DFT results

[r2SCAN+rVV10] Ba4GeP4 (P-43n): ΔE_f = -1.15 eV atom⁻¹
[r2SCAN+rVV10] GdAs₃₁Te₁₆Se₃₂ (Cm, No. 8): ΔE_f = -0.15 eV atom⁻¹